Calculated properties

When intermetallic MnPdAuAl in F-43m, no. 216 is calculated with r2SCAN, the average volume of manganese atoms by Bader partitioning is 10.8 Å³, the average volume of palladium atoms by Bader partitioning is 19.7 Å³, the average volume of gold atoms by Bader partitioning is 23.3 Å³ and the average volume of aluminum atoms by Bader partitioning is 7.5 Å³.
When ordered Hf0.5Zr0.5O2 in Cmmm, no. 65 is calculated with r2SCAN, the average volume of hafnium atoms by Bader partitioning is 10.1 Å³, the average volume of zirconium atoms by Bader partitioning is 10.1 Å³ and the average volume of oxygen atoms by Bader partitioning is 14.0 Å³.
We ran r2SCAN on intermetallic Ta4V9 in R-3m, no. 166 and found that its average volume of tantalum atoms by Bader partitioning is 18.6 Å³ and its average volume of vanadium atoms by Bader partitioning is 13.3 Å³.
When Sr2Cu4AgSb3 in P-4m2 is calculated with r2SCAN, the average volume of strontium atoms by Bader partitioning is 19.2 Å³, the average volume of copper atoms by Bader partitioning is 16.6 Å³, the average volume of silver atoms by Bader partitioning is 21.9 Å³ and the average volume of antimony atoms by Bader partitioning is 29.7 Å³.
When intermetallic YPd8Zn2 in C2/m, no. 12 is calculated with r2SCAN, the average volume of yttrium atoms by Bader partitioning is 13.0 Å³, the average volume of palladium atoms by Bader partitioning is 16.9 Å³ and the average volume of zinc atoms by Bader partitioning is 11.4 Å³.
When intermetallic SrIr2Al10 in Cmcm, no. 63 is calculated with r2SCAN, the average volume of strontium atoms by Bader partitioning is 16.9 Å³, the average volume of iridium atoms by Bader partitioning is 39.7 Å³ and the average volume of aluminum atoms by Bader partitioning is 11.9 Å³.
We ran r2SCAN on lithium titanium osmium oxide (Li4TiOsO6) in C2, no. 5 and found that its average volume of lithium atoms by Bader partitioning is 2.9 Å³, its average volume of titanium atoms by Bader partitioning is 6.9 Å³, its average volume of osmium atoms by Bader partitioning is 11.4 Å³ and its average volume of oxygen atoms by Bader partitioning is 12.8 Å³.
We ran r2SCAN on lanthanum palladium aluminum boride (La2Pd6AlB) in R-3m, no. 166 and found that its average volume of lanthanum atoms by Bader partitioning is 21.4 Å³, its average volume of palladium atoms by Bader partitioning is 21.1 Å³, its average volume of aluminum atoms by Bader partitioning is 9.0 Å³ and its average volume of boron atoms by Bader partitioning is 6.5 Å³.
We ran r2SCAN on intermetallic Y3In3Al2 in Cmcm, no. 63 and found that its average volume of yttrium atoms by Bader partitioning is 18.3 Å³, its average volume of indium atoms by Bader partitioning is 32.6 Å³ and its average volume of aluminum atoms by Bader partitioning is 21.6 Å³.
When intermetallic SrAg5Al7 in Imm2, no. 44 is calculated with r2SCAN, the average volume of strontium atoms by Bader partitioning is 18.4 Å³, the average volume of silver atoms by Bader partitioning is 22.2 Å³ and the average volume of aluminum atoms by Bader partitioning is 15.1 Å³.
When LiPd2Pb in Fm-3m is calculated with r2SCAN, the average volume of lithium atoms by Bader partitioning is 3.4 Å³, the average volume of palladium atoms by Bader partitioning is 21.1 Å³ and the average volume of lead atoms by Bader partitioning is 20.9 Å³.
We ran r2SCAN on yttrium tantalum cobalt antimonide (YTaCo2Sb2) in Pmn2_1, no. 31 and found that its average volume of yttrium atoms by Bader partitioning is 15.0 Å³, its average volume of tantalum atoms by Bader partitioning is 15.8 Å³, its average volume of cobalt atoms by Bader partitioning is 15.6 Å³ and its average volume of antimony atoms by Bader partitioning is 25.9 Å³.
When potassium titanium sulfide (K4Ti3S14) in C2/c, no. 15 is calculated with r2SCAN, the average volume of potassium atoms by Bader partitioning is 21.9 Å³, the average volume of titanium atoms by Bader partitioning is 8.9 Å³ and the average volume of sulfur atoms by Bader partitioning is 27.9 Å³.
We ran r2SCAN on Ba3O(CO4) in I4/mcm and found that its average volume of barium atoms by Bader partitioning is 22.6 Å³, its average volume of carbon atoms by Bader partitioning is 2.6 Å³ and its average volume of oxygen atoms by Bader partitioning is 13.7 Å³.
When FeSn2V3(PO4)6 in P1 is calculated with r²SCAN+U, the average volume of iron atoms by Bader partitioning is 7.9 Å³, the average volume of tin atoms by Bader partitioning is 23.6 Å³, the average volume of vanadium atoms by Bader partitioning is 7.2 Å³, the average volume of phosphorus atoms by Bader partitioning is 2.8 Å³ and the average volume of oxygen atoms by Bader partitioning is 15.4 Å³.
When intermetallic VWIr6 in P-6m2, no. 187 is calculated with r2SCAN, the average volume of vanadium atoms by Bader partitioning is 8.6 Å³, the average volume of tungsten atoms by Bader partitioning is 11.8 Å³ and the average volume of iridium atoms by Bader partitioning is 15.5 Å³.